Relaxed structures from a DFT study of Se on Si's site next to Se on Si's site in Si (Fd-3m)

They can include metastable forms and reference structures, such as a clean host or a free molecule. Learned potentials proposed many of the starting structures, and made any amorphous part.

A periodic cell (Se2Si254, charge +1, net moment 1 μB), relaxed in r2SCAN:
256
Lattice="-10.8885 10.8885 10.8885 10.8885 -10.8885 10.8885 10.8885 10.8885 -10.8885" pbc="T T T"
Si 10.888 10.885 -10.884
Si 9.526 9.525 -9.525
Si 8.167 10.886 -8.164
Si 6.807 9.527 -6.802
Si 12.247 9.527 -6.807
Si 9.527 12.248 -6.804
Si 6.807 14.967 -6.806
Si 5.443 5.449 -5.442
Si 8.169 8.166 -5.441
Si 13.606 8.164 -5.449
Si 5.447 10.889 -5.442
Si 10.888 10.887 -5.444
Si 9.525 4.083 -4.084
Si 6.808 6.807 -4.082
Si 12.25 6.803 -4.087
Si 4.085 9.53 -4.082
Si 9.531 9.528 -4.08
Si 6.808 12.249 -4.08
Si 4.089 4.123 -4.043
Si 13.604 5.404 -2.762
Si 5.443 2.725 -2.718
Si 8.168 5.445 -2.721
Si 2.719 5.469 -2.697
Si 5.445 8.168 -2.722
Si 10.895 8.164 -2.717
Si 2.724 10.891 -2.723
Si 8.169 10.888 -2.717
Si 5.443 13.614 -2.725
Si 4.086 1.363 -1.356
Si 20.413 1.356 -1.353
Si 1.366 4.086 -1.353
Si 6.808 4.085 -1.359
Si 12.25 4.079 -1.363
Si 17.702 4.066 -1.37
Si 15.001 6.735 -1.432
Si 9.53 6.808 -1.358
Si 1.365 9.531 -1.36
Si 6.804 9.529 -1.361
Si 4.083 12.253 -1.363
Si 4.081 17.694 -1.361
Si 1.358 20.412 -1.356
Si 4.087 6.82 -1.346
Si 13.583 8.037 -0.129
Si 5.446 0.001 0.002
Si 16.324 -0.001 0.008
Si 2.725 2.722 0.005
Si 8.169 2.725 0
Si 13.606 2.717 -0.002
Si 19.057 2.714 0.005
Si 0.007 5.442 0.005
Si 5.445 5.444 0.002
Si 10.895 5.449 -0.002
Si 16.341 5.418 -0.009
Si 2.722 8.174 0.008
Si 8.161 8.164 -0.002
Si 0.005 10.892 -0.002
Si 5.441 10.889 -0.002
Si 10.888 10.877 0.014
Si 2.721 13.613 -0.003
Si 8.161 13.613 0.001
Si 5.442 16.333 -0.001
Si 2.721 19.053 0.002
Si 4.08 -1.358 1.36
Si 9.526 -1.359 1.359
Si 14.968 -1.362 1.364
Si 1.368 1.353 1.362
Si 6.807 1.365 1.361
Si 12.247 1.359 1.36
Si 17.693 1.356 1.364
Si -1.336 4.058 1.359
Si 4.085 4.084 1.363
Si 9.531 4.087 1.362
Si 14.974 4.071 1.358
Si 1.365 6.806 1.364
Si 6.804 6.805 1.363
Si 12.262 6.806 1.373
Si -1.349 9.524 1.358
Si 4.084 9.53 1.364
Si 9.512 9.529 1.363
Si 1.363 12.252 1.36
Si 6.799 12.252 1.358
Si 4.08 14.973 1.359
Si 1.357 17.691 1.361
Si 5.436 -2.714 2.722
Si 10.888 -2.717 2.719
Si 16.334 -2.72 2.723
Si 2.724 -0.003 2.724
Si 8.167 0.003 2.72
Si 13.613 0.001 2.72
Si 0.014 2.707 2.727
Si 5.447 2.724 2.723
Si 10.888 2.722 2.72
Si 16.334 2.717 2.726
Si -2.683 5.405 2.728
Si 2.724 5.443 2.725
Si 8.169 5.449 2.721
Si 13.612 5.429 2.72
Si 0.005 8.164 2.726
Si 5.441 8.164 2.723
Si 10.888 8.18 2.711
Si -2.708 10.887 2.72
Si 2.72 10.886 2.72
Si 8.153 10.892 2.725
Si 0 13.611 2.72
Si 5.439 13.61 2.719
Si 2.719 16.332 2.72
Si -0.003 19.051 2.723
Si 9.524 -4.075 4.078
Si 14.975 -4.078 4.085
Si 6.804 -1.358 4.079
Si 12.257 -1.36 4.076
Si 4.083 1.363 4.081
Si 9.527 1.362 4.082
Si 14.972 1.359 4.086
Si 1.362 4.083 4.085
Si 6.808 4.086 4.083
Si 12.247 4.078 4.085
Si -1.357 6.803 4.083
Si 4.083 6.803 4.087
Si 9.532 6.812 4.086
Si 14.959 6.805 4.07
Si 1.363 9.527 4.086
Si 6.799 9.524 4.085
Si 4.082 12.242 4.076
Si -1.357 12.252 4.086
Si 9.5 12.259 4.092
Si 1.359 14.971 4.082
Si 6.797 14.974 4.078
Si -1.365 17.691 4.083
Si 4.079 17.694 4.079
Si 12.12 9.5 4.212
Si 8.168 -2.717 5.437
Si 13.613 -2.717 5.444
Si 5.446 0.004 5.439
Si 10.903 0.005 5.43
Si -2.721 2.72 5.448
Si 2.723 2.722 5.444
Si 8.167 2.726 5.442
Si 13.612 2.722 5.445
Si 0.001 5.443 5.448
Si 5.444 5.441 5.447
Si 10.89 5.447 5.442
Si -2.728 8.164 5.438
Si 2.721 8.163 5.447
Si 8.161 8.167 5.447
Si 0 10.887 5.445
Si 5.439 10.885 5.444
Si -2.726 13.608 5.442
Si 2.717 13.596 5.43
Si -0.004 16.331 5.442
Si 5.438 16.33 5.437
Si 10.879 -5.427 5.453
Si 10.817 10.918 5.515
Si 8.149 13.62 5.453
Si 9.526 -6.804 6.806
Si 6.814 -4.092 6.789
Si 12.254 -4.075 6.808
Si 4.086 -1.364 6.793
Si 9.552 -1.363 6.78
Si 1.358 1.363 6.8
Si 6.807 1.36 6.801
Si 12.251 1.362 6.805
Si -1.361 4.083 6.807
Si 4.082 4.079 6.809
Si 9.527 4.085 6.805
Si 14.97 4.087 6.801
Si -4.086 6.808 6.802
Si 1.361 6.802 6.809
Si 6.803 6.802 6.807
Si 12.246 6.812 6.8
Si -6.808 9.529 6.82
Si -1.365 9.528 6.801
Si 4.08 9.525 6.806
Si 9.487 9.521 6.845
Si 1.359 12.248 6.805
Si 6.797 12.244 6.808
Si -4.091 12.252 6.8
Si 4.085 14.946 6.78
Si 5.453 -2.731 8.14
Si 8.205 0.006 8.127
Si 10.879 -8.157 8.183
Si 8.167 -5.445 8.166
Si 10.896 -2.717 8.164
Si 2.723 -0.002 8.152
Si 0.002 2.72 8.17
Si 5.446 2.715 8.172
Si 10.89 2.726 8.165
Si -2.723 5.445 8.165
Si 2.722 5.441 8.171
Si 8.165 5.442 8.167
Si 13.611 5.449 8.163
Si -5.443 8.164 8.171
Si -0.004 8.166 8.163
Si 5.442 8.165 8.167
Si 10.885 8.167 8.171
Si -8.17 10.892 8.179
Si -2.727 10.888 8.163
Si 2.719 10.886 8.166
Si 8.141 10.891 8.192
Si -0.004 13.609 8.165
Si 5.438 13.603 8.164
Si 9.544 -4.092 9.519
Si 6.875 -1.391 9.457
Si 1.374 -1.349 9.528
Si 4.071 1.348 9.528
Si -1.357 1.364 9.534
Si 9.531 1.36 9.525
Si -4.086 4.085 9.524
Si 1.358 4.078 9.534
Si 6.802 4.08 9.53
Si 12.249 4.086 9.525
Si -1.363 6.807 9.524
Si 4.081 6.806 9.527
Si 9.525 6.802 9.529
Si -4.084 9.529 9.528
Si 1.357 9.527 9.525
Si 6.79 9.523 9.542
Si -1.365 12.249 9.525
Si 4.079 12.245 9.528
Si 5.573 0.027 10.76
Si 8.192 -2.731 10.88
Si 2.733 2.722 10.902
Si 8.161 2.715 10.886
Si -0.003 5.449 10.889
Si 5.446 5.449 10.886
Si 10.885 5.441 10.889
Si -2.723 8.168 10.887
Si 2.721 8.169 10.886
Si 8.166 8.165 10.89
Si -0.003 10.889 10.885
Se 4.311 -1.59 12.021
Si 6.875 -4.154 12.22
Si 1.231 1.49 12.222
Si -1.401 4.123 12.244
Si -4.099 6.82 12.245
Si 1.358 6.811 12.246
Si 6.804 1.348 12.261
Si 4.081 4.098 12.252
Si 9.523 4.079 12.251
Si 6.805 6.806 12.251
Si 5.573 -2.851 13.638
Si 5.43 2.722 13.599
Si -0.071 2.793 13.64
Si 8.161 5.441 13.61
Si -2.748 5.469 13.613
Si 2.718 5.457 13.614
Se 2.494 0.228 13.839
Si 6.804 -1.349 14.958
Si 1.351 4.11 14.981
Si 6.798 4.078 14.974
Si 4.11 1.49 15.101
Si 5.446 -5.439 16.326
Si 2.733 -2.709 16.333
Si 5.43 -0.012 16.333
Si 2.692 2.793 16.403
Si 1.351 1.37 17.72

A periodic cell (Se2Si254), relaxed in r2SCAN:
256
Lattice="-10.8885 10.8885 10.8885 10.8885 -10.8885 10.8885 10.8885 10.8885 -10.8885" pbc="T T T"
Si 10.889 10.886 -10.885
Si 9.527 9.525 -9.526
Si 10.888 8.165 -8.165
Si 8.166 10.887 -8.164
Si 9.526 6.805 -6.806
Si 14.968 6.806 -6.808
Si 6.805 9.526 -6.804
Si 9.527 12.248 -6.803
Si 5.444 5.447 -5.442
Si 10.885 5.444 -5.445
Si 8.167 8.167 -5.443
Si 13.607 8.166 -5.447
Si 5.445 10.89 -5.444
Si 6.808 6.806 -4.083
Si 12.248 6.803 -4.086
Si 4.085 9.529 -4.083
Si 9.528 9.528 -4.083
Si 6.805 12.249 -4.082
Si 4.082 14.971 -4.084
Si 4.088 4.119 -4.047
Si 13.604 5.408 -2.758
Si 5.444 2.724 -2.719
Si 10.885 2.721 -2.722
Si 8.168 5.446 -2.72
Si 2.721 5.468 -2.698
Si 5.446 8.168 -2.722
Si 10.893 8.168 -2.719
Si 2.723 10.891 -2.722
Si 8.165 10.888 -2.721
Si 5.443 13.611 -2.723
Si 2.722 16.333 -2.722
Si 4.086 1.362 -1.358
Si 9.526 1.36 -1.361
Si 14.968 1.358 -1.36
Si 20.413 1.357 -1.355
Si 1.364 4.085 -1.355
Si 6.808 4.084 -1.36
Si 12.248 4.08 -1.363
Si 17.698 4.072 -1.366
Si 14.989 6.743 -1.423
Si 9.533 6.808 -1.358
Si 1.364 9.53 -1.36
Si 6.805 9.528 -1.361
Si 4.084 12.251 -1.361
Si 1.361 14.973 -1.362
Si 1.36 20.413 -1.358
Si 4.087 6.819 -1.347
Si 13.561 8.041 -0.125
Si 5.445 0 0.001
Si 10.888 0.001 -0.001
Si 16.325 -0.001 0.008
Si 2.724 2.721 0.003
Si 8.167 2.723 0.001
Si 13.607 2.72 -0.001
Si 19.056 2.717 0.004
Si 0.005 5.442 0.004
Si 5.446 5.444 0.002
Si 10.893 5.447 0.002
Si 16.338 5.428 -0.005
Si 2.722 8.174 0.008
Si 8.162 8.164 -0.002
Si 0.002 10.892 -0.001
Si 5.442 10.888 -0.001
Si 10.887 10.879 0.007
Si 2.72 13.611 -0.001
Si -0.001 16.332 0.001
Si 5.442 16.333 -0.002
Si 4.08 -1.359 1.36
Si 9.527 -1.359 1.359
Si 14.968 -1.363 1.364
Si 1.368 1.354 1.362
Si 6.805 1.362 1.36
Si 12.248 1.36 1.362
Si 17.692 1.358 1.364
Si -1.338 4.06 1.361
Si 4.085 4.083 1.363
Si 9.528 4.083 1.362
Si 14.972 4.077 1.361
Si 1.363 6.806 1.364
Si 6.805 6.805 1.362
Si 12.255 6.804 1.37
Si -1.355 9.527 1.361
Si 4.084 9.53 1.364
Si 9.519 9.525 1.359
Si 1.362 12.251 1.362
Si 6.802 12.25 1.358
Si -1.361 14.971 1.362
Si 4.081 14.972 1.359
Si 1.359 17.694 1.36
Si 5.436 -2.715 2.722
Si 10.889 -2.719 2.719
Si 16.333 -2.721 2.722
Si 2.724 -0.003 2.724
Si 8.166 0.002 2.721
Si 13.613 0.002 2.72
Si 0.013 2.708 2.727
Si 5.445 2.722 2.723
Si 10.887 2.723 2.722
Si 16.333 2.72 2.725
Si -2.687 5.408 2.728
Si 2.723 5.444 2.724
Si 8.165 5.445 2.722
Si 13.608 5.436 2.724
Si 0.002 8.166 2.726
Si 5.442 8.165 2.722
Si 10.887 8.173 2.713
Si -2.715 10.891 2.724
Si 2.72 10.886 2.72
Si 8.159 10.889 2.723
Si -0.001 13.611 2.722
Si 5.441 13.61 2.719
Si -2.724 16.333 2.722
Si 2.719 16.333 2.721
Si 9.525 -4.078 4.079
Si 14.974 -4.081 4.084
Si 1.359 -1.361 4.082
Si 6.804 -1.358 4.08
Si 12.256 -1.36 4.076
Si 4.082 1.362 4.082
Si 9.527 1.363 4.082
Si 14.971 1.36 4.085
Si -4.082 4.08 4.084
Si 1.362 4.083 4.085
Si 6.805 4.084 4.083
Si 12.247 4.08 4.086
Si -1.359 6.803 4.084
Si 4.084 6.805 4.085
Si 9.53 6.811 4.082
Si 14.962 6.804 4.077
Si 1.362 9.528 4.085
Si 6.802 9.524 4.084
Si 4.082 12.242 4.076
Si -1.358 12.252 4.086
Si 9.511 12.255 4.089
Si 1.358 14.972 4.082
Si 6.799 14.974 4.079
Si 12.123 9.478 4.209
Si 10.883 -5.433 5.45
Si 8.168 -2.718 5.439
Si 13.613 -2.719 5.443
Si -0.001 -0.001 5.445
Si 5.444 0.003 5.442
Si 10.902 0.005 5.43
Si -2.722 2.721 5.448
Si 2.722 2.723 5.445
Si 8.166 2.725 5.444
Si 13.611 2.723 5.445
Si 0 5.444 5.448
Si 5.443 5.443 5.445
Si 10.891 5.451 5.442
Si -2.726 8.168 5.439
Si 2.72 8.165 5.445
Si 8.163 8.166 5.446
Si -0.001 10.888 5.445
Si 5.441 10.886 5.444
Si -2.729 13.608 5.442
Si 2.717 13.597 5.43
Si 8.155 13.616 5.45
Si 5.44 16.33 5.439
Si 10.826 10.906 5.507
Si 9.527 -6.805 6.806
Si 6.81 -4.088 6.795
Si 12.253 -4.078 6.808
Si 4.083 -1.362 6.799
Si 9.55 -1.362 6.782
Si 1.358 1.363 6.802
Si 6.807 1.362 6.802
Si 12.251 1.363 6.806
Si -1.36 4.082 6.808
Si 4.082 4.082 6.805
Si 9.528 4.086 6.804
Si -4.086 6.808 6.799
Si 1.361 6.805 6.806
Si 6.804 6.802 6.806
Si 12.25 6.811 6.803
Si -6.804 9.525 6.814
Si -1.361 9.528 6.805
Si 4.081 9.525 6.806
Si 9.491 9.522 6.842
Si -4.089 12.248 6.803
Si 1.358 12.248 6.806
Si 6.799 12.246 6.808
Si 4.083 14.948 6.782
Si -1.364 14.97 6.804
Si 8.202 0.006 8.13
Si 10.883 -8.161 8.177
Si 8.166 -5.444 8.166
Si 5.449 -2.728 8.151
Si 10.893 -2.718 8.164
Si 2.72 0.002 8.159
Si 0.002 2.719 8.173
Si 5.442 2.717 8.169
Si 10.889 2.725 8.166
Si -2.724 5.446 8.164
Si 2.722 5.445 8.167
Si 8.164 5.442 8.168
Si -5.442 8.164 8.17
Si -0.001 8.167 8.166
Si 5.442 8.164 8.166
Si 10.886 8.166 8.17
Si -8.167 10.889 8.173
Si -2.724 10.888 8.167
Si 2.719 10.887 8.166
Si 8.142 10.889 8.19
Si 5.44 13.605 8.164
Si 9.538 -4.088 9.522
Si 1.367 -1.352 9.527
Si 6.867 -1.379 9.465
Si -1.359 1.36 9.533
Si 4.073 1.355 9.527
Si 9.53 1.362 9.526
Si -4.085 4.084 9.525
Si 1.362 4.08 9.533
Si 6.802 4.077 9.53
Si -6.807 6.805 9.527
Si -1.362 6.806 9.525
Si 4.082 6.805 9.527
Si 9.526 6.802 9.529
Si -4.083 9.528 9.527
Si 1.359 9.526 9.528
Si 6.791 9.523 9.542
Si 5.569 0.049 10.763
Si 8.182 -2.728 10.883
Si -2.726 2.724 10.888
Si 2.731 2.723 10.895
Si 8.163 2.717 10.89
Si -0.002 5.447 10.888
Si 5.446 5.448 10.886
Si -8.167 8.165 10.89
Si -2.723 8.168 10.887
Si 2.722 8.167 10.887
Si 8.166 8.164 10.891
Se 4.315 -1.594 12.017
Si 6.867 -4.145 12.232
Si 1.235 1.487 12.201
Si -1.398 4.119 12.244
Si 4.085 4.091 12.248
Si -4.098 6.819 12.245
Si 1.36 6.808 12.247
Si 6.806 1.355 12.259
Si 6.805 6.805 12.251
Si 5.437 2.723 13.602
Si -0.063 2.784 13.629
Si -2.746 5.468 13.611
Si 2.721 5.451 13.611
Si 5.569 -2.848 13.66
Se 2.489 0.233 13.843
Si 6.806 -1.352 14.965
Si 1.355 4.099 14.977
Si 6.799 4.08 14.97
Si 4.132 1.487 15.097
Si 5.442 -5.441 16.327
Si 2.731 -2.716 16.334
Si 5.437 -0.009 16.334
Si 2.704 2.784 16.395
Si 1.355 1.367 17.71
